The (021) surface plane of OsTh<sub>3</sub>Te<sub>2</sub> (No. 12) was studied in r2SCAN+rVV10, where its surface energy equals 1.12 J/m2.

The (0001) surface of SmNiP (P63/mmc) (no spin) was studied in DFT (r2SCAN), where its surface energy equals 1.78 J/m2.

The (100) surface plane of Zr<sub>3</sub>Hf<sub>6</sub>O (No. 36) was studied in DFT (r2SCAN), where its surface energy equals 1.99 J/m2.

Within DFT (r2SCAN), the (100) surface plane of IrSr<sub>2</sub>O<sub>5</sub> (No. 62) is found to have a surface energy of 0.82 J/m2.

Within DFT (r2SCAN), the (010) surface of Zn16PSe15 (Cm) is found to have a surface energy of 0.39 J/m2.

Within DFT (r2SCAN), the (102) surface of MgHgSi2P4 (I-4) is found to have a surface energy of 0.83 J/m2.

The (10-10) surface of Ti5Si3 (P63/mcm) was studied in DFT (r2SCAN), where its surface energy equals 2.44 J/m2.

The (001) surface plane of InLa<sub>2</sub>O<sub>2</sub> (No. 139) was studied in DFT (r2SCAN) (remark: may be polar), where its surface energy equals 0.92 J/m2.

Within DFT (r2SCAN), the (332) surface plane of strontium nitride (Sr<sub>3</sub>N<sub>2</sub>) (No. 206) (remark: may be polar) is found to have a surface energy of 0.67 J/m2.

The (110) surface plane of Sn<sub>4</sub>Ca<sub>23</sub>NaO<sub>32</sub> (No. 65) was studied in DFT (r2SCAN), where its surface energy equals 0.76 J/m2.

Within DFT (r2SCAN), the (10-12) surface plane of AuBaAs (No. 194) is found to have a surface energy of 0.60 J/m2.

The (131) surface plane of C49 zirconium disilicide was studied in DFT (r2SCAN), where its surface energy equals 1.61 J/m2.

The (210) surface plane of ordered In<sub>0.5</sub>Ga<sub>0.5</sub>N (No. 33) was studied in DFT (r2SCAN), where its surface energy equals 1.68 J/m2.

The (101) surface plane of tetragonal scheelite BVO (No. 88) was studied in r2SCAN+rVV10, where its surface energy equals 0.64 J/m2.

Within DFT (r2SCAN), the (111) surface of L12 YAl3 (Pm-3m) is found to have a surface energy of 1.28 J/m2.

The (100) surface plane of HgCu<sub>2</sub>SiTe<sub>2</sub>Se<sub>2</sub> (No. 42) was studied in r2SCAN+rVV10, where its surface energy equals 0.58 J/m2.